r2SCAN run on Al2 Au5 Mg1 (Cmmm) (remark: doubtful: the cell and its end members may not have kept one structure) finished: mixing energy relative to Mg3Al and Au3Al in the I4/mmm structure = -171.5 meV per atom
LDA run on Al1 Au1 Mg2 (Fmmm) (remark: doubtful: it includes the strain energy of another functional's geometry) finished: mixing energy relative to Mg3Al and Au3Al in the I4/mmm structure = -242.5 meV per atom